First-principles data

r2SCAN+rVV10 on rescaled PBEsol geometries gives a large island of monatomic height on the (10-10) surface of Ru (space group P63/mmc) (reconstruction neglected, 2D equilibrium crystal shape at 0 K from ledges along [-12-10] and [0001]) (remark: this method missed its lab check; run without spin, though a magnetic state lies lower) a ratio of the island's greatest width to its least of 2.65, a share of the island's perimeter (taken by the step along [-12-10]) of 71 % and a share of the island's perimeter (taken by the step along [0001]) of 29 %. RPBE on rescaled PBEsol geometries predicts that a large island of monatomic height on the (111) surface of Al3Sc (L12 structure, unreconstructed, Wulff shape at 0 K from the A step (close-packed, with a square microfacet), the B step (close-packed, with a triangular microfacet) and the open step along [11-2]) (remark: the same calculation in r2SCAN+rVV10 missed its lab check) has a ratio of the island's greatest width to its least of 1.15, a share of the island's perimeter (taken by the A step) of 68 %, a share of the island's perimeter (taken by the B step) of 32 % and a share of the island's perimeter (taken by the open step along [11-2]) of 0.0 %. RPBE on rescaled PBEsol geometries gives a large island of monatomic height on the (100) surface of Ir (space group Fm-3m) (reconstruction neglected, 2D equilibrium crystal shape at 0 K from ledges along [010] and [011]) (remark: the same calculation in r2SCAN+rVV10 missed its lab check; not converged with the slab's thickness or the k-mesh) a ratio of the island's greatest width to its least of 1.41, a share of the island's perimeter (taken by the step along [010]) of 0.0 % and a share of the island's perimeter (taken by the step along [011]) of 100 %.